{"formula": "IF5", "sg": "Cmc21", "case": "at 1 GPa", "xc": "HSE06+D3", "longest distance from I to its first shell of neighbours [Å]": 1.918, "change in volume [%]": -7.798}
{"formula": "Al2CuS3I", "sg": "Cm", "case": "uniaxial strain ∥ [100]: +3%", "xc": "HSE06 hybrid DFT", "longest distance from I to its first shell of neighbours [Å]": 2.707, "mean transverse strain [%]": -0.536}
{"formula": "AgNaI6", "sg": "P-1", "case": "under biaxial strain of +0.75% in the (001) plane", "xc": "HSE06 hybrid DFT", "longest distance from I to its first shell of neighbours [Å]": 2.720, "strain normal to the (001) plane [%]": -0.912}
{"formula": "C30H15IN9", "sg": "P1", "xc": "rVV10", "longest distance from I to its first shell of neighbours [Å]": 2.112}
{"formula": "CI3F3Si", "sg": "C2/m", "case": "at 3 gigapascals", "xc": "HSE06+D3", "longest distance from I to its first shell of neighbours [Å]": 2.388, "change in volume [%]": -24.20}
{"formula": "POI3", "sg": "Pmn21", "case": "uniaxial strain ∥ [001]: +1%", "xc": "HSE06+D3", "longest distance from I to its first shell of neighbours [Å]": 2.903, "mean transverse strain [%]": -0.146}
{"formula": "IAtCl2", "sg": "P-1", "case": "at 0.5 gigapascals", "xc": "HSE06+D3", "longest distance from I to its first shell of neighbours [Å]": 2.539, "change in volume [%]": -7.593}
{"formula": "C6H3I2NSe3", "sg": "P-1", "case": "uniaxial strain ∥ [010]: -1.5%", "xc": "r2SCAN+D3(BJ)", "longest distance from I to its first shell of neighbours [Å]": 2.106, "mean transverse strain [%]": 0.509}
{"formula": "MgRb2IBr3", "sg": "Immm", "case": "at 3 gigapascals", "xc": "HSE06 hybrid DFT", "longest distance from I to its first shell of neighbours [Å]": 2.745, "change in volume [%]": -12.63}
{"formula": "C14H12F12I2N2", "sg": "P-1", "case": "at 4 gigapascals", "xc": "r2SCAN+D3(BJ)", "longest distance from I to its first shell of neighbours [Å]": 2.154, "change in volume [%]": -17.59}
{"formula": "BiSeI", "sg": "P21/m", "case": "under biaxial strain of -0.5% in the (100) plane", "xc": "r2SCAN+D3(BJ)", "longest distance from I to its first shell of neighbours [Å]": 3.306, "strain normal to the (100) plane [%]": 0.700}
{"formula": "C4H7I2NS2", "sg": "Cc", "case": "at 5 gigapascals", "xc": "r2SCAN+D3(BJ)", "longest distance from I to its first shell of neighbours [Å]": 3.006, "change in volume [%]": -19.46}
{"formula": "ErSeI", "sg": "Pmmn", "case": "+0.5% biaxial strain in the (001) plane", "xc": "rVV10", "remark": "not the ground state", "longest distance from I to its first shell of neighbours [Å]": 3.053, "strain normal to the (001) plane [%]": -0.872}
{"formula": "C4H6I2N2Zn", "sg": "Cmcm", "case": "at 8 gigapascals", "xc": "r2SCAN+D3(BJ)", "longest distance from I to its first shell of neighbours [Å]": 2.463, "change in volume [%]": -27.80}
{"formula": "C13H6F3I2N", "sg": "P212121", "case": "at 2 gigapascals", "xc": "HSE06+D3", "longest distance from I to its first shell of neighbours [Å]": 2.085, "change in volume [%]": -13.86}
{"formula": "SnBrI", "sg": "Pnma", "xc": "r2SCAN+rVV10", "longest distance from I to its first shell of neighbours [Å]": 3.071}